{"formula": "Sc₂CuS₃Se", "sg": "P6̄m2", "case": "Br_Se center, 1 in 4", "xc": "PET-OMat-S (machine-learned potential)", "remark": "doubtful: it includes the strain energy of another functional's geometry", "energy of substitution [eV]": 0.72}
{"formula": "GaAl₄As₅", "sg": "I4̄", "case": "(100) surface, 18.0 Å film", "xc": "DFT-PBEsol", "conduction band minimum below the vacuum level [eV]": 4.35}
{"formula": "KLiAgI₃", "sg": "Pmm2", "xc": "DFT-PBEsol", "lattice parameter a [Å]": 4.379, "lattice constant b [Å]": 4.412, "unit-cell parameter c [Å]": 10.71}
{"formula": "ZrNbC₂", "sg": "R3̄m", "xc": "DFT-PBE", "cell volume per atom [Å³ per atom]": 12.0}
{"formula": "hexagonal antiperovskite Ba₃NBi", "xc": "DFT-PBE", "cell volume per atom [Å³ per atom]": 35.5}
{"formula": "α-SnO", "case": "freestanding sheet, 1 layer", "xc": "optB88-vdW", "conduction band minimum below the vacuum level [eV]": 2.33, "observed": "SnO (P4/nmm): electron affinity 3.8 eV (printed film about 4 nm thick, UPS)"}
{"formula": "CoAl₂", "sg": "P3̄m1", "case": "(101̄0) surface, 4.8 Å film", "xc": "DFT-PBE", "net spin moment [μB/atom]": 0.47}
{"formula": "LaY₃O₆", "sg": "Cm", "case": "(010) surface, 7.3 Å film", "xc": "DFT-PBE", "remark": "doubtful: it includes the strain energy of another functional's geometry", "specific surface energy [J m⁻²]": 1.11}
{"formula": "Nb₂TiC₃", "sg": "Immm", "case": "(010) surface, 4.4 Å film", "xc": "DFT-PBE", "mean NN distance [Å]": 2.126, "film thickness t from the outermost nuclear positions [Å]": 2.343, "closest atom–atom distance [Å]": 2.110}
{"formula": "Cu3In2AlO6", "sg": "C2/m", "case": "(100) surface, 10.1 Å film", "xc": "MACE-MPA-0 (machine-learned potential)", "specific surface energy [J m⁻²]": 1.19}
{"formula": "6R-TaS2", "sg": "R3m", "case": "neutral B interstitial, 24-atom cell, S-rich", "xc": "r2SCAN+rVV10", "E_form [eV]": 0.90}
{"formula": "LaTeF", "sg": "P4/nmm", "case": "(100) surface, 8.5 Å film", "xc": "DFT-HSE06", "valence band maximum below the vacuum level [eV]": 5.35}
{"formula": "HfZr₃O₈", "sg": "I4̄2m", "case": "neutral Hᵢ center, 24-atom cell", "xc": "DFT-PBE", "largest displacement of a host atom [Å]": 0.505}
{"formula": "In₂GaAl₂Sb₅", "sg": "R3m", "case": "(112̄0) surface, 4.5 Å film", "xc": "PET-OMat-S (machine-learned potential)", "specific surface energy [J m⁻²]": 0.36}
{"formula": "BaAgAs", "sg": "P6₃/mmc", "case": "neutral Va_Ba center, 24-atom cell", "xc": "DFT (LDA)", "calculated highest occupied to lowest unoccupied eigenvalue gap [eV]": 0.000}
{"formula": "InGaAl₄N₆", "sg": "Cm", "xc": "DFT-r2SCAN", "average bond length from Ga to its 4 closest atoms [Å]": 1.966, "average bond length from In to its 4 closest atoms [Å]": 2.113}
{"formula": "Ti₂Mo₂CN", "sg": "Imm2", "case": "(100) surface, 8.4 Å film", "xc": "DFT-PBEsol", "mean NN distance [Å]": 2.018, "film thickness t from the outermost nuclear positions [Å]": 6.606, "closest atom–atom distance [Å]": 1.940}
{"formula": "TaWSi4", "sg": "Cmmm", "case": "neutral Si vacancy (next to 5 Si, 3 Ta and 2 W), 36-atom cell, from the pure elements", "xc": "DFT-PBE", "remark": "doubtful: it includes the strain energy of another functional's geometry", "E_form [eV]": 2.99}
{"formula": "HfSSe", "sg": "Cm", "xc": "DFT-PBE", "calculated band gap Eg [eV]": 0.78}
{"formula": "tolbachite (CuCl₂)", "case": "freestanding sheet, 4 layers", "xc": "PBE+D3(BJ)", "valence band maximum below the vacuum level [eV]": 6.59}
{"formula": "AgFeAs", "sg": "P4/nmm", "case": "(001) surface, 6.1 Å film", "xc": "revPBE", "remark": "doubtful: it includes the strain energy of another functional's geometry", "specific surface energy [J m⁻²]": 0.55}
{"formula": "GaAl3As4", "sg": "Cm", "case": "(010) surface, 4.0 Å film", "xc": "DFT-r2SCAN", "valence band maximum below the vacuum level [eV]": 5.92}
{"formula": "ZnFe₂HfO₆", "sg": "R3", "case": "neutral Va_Zn center, 40-atom cell", "xc": "r2SCAN+rVV10", "net spin magnetic moment per cell [μ_B]": 2, "largest single-site spin moment (m_max) [μ_B]": 3.821}
{"formula": "L12 Fe₃Pd", "sg": "Pm3̄m", "case": "(111) surface, 8.6 Å film", "xc": "DFT-PBE", "net spin moment [μB/atom]": 2.21}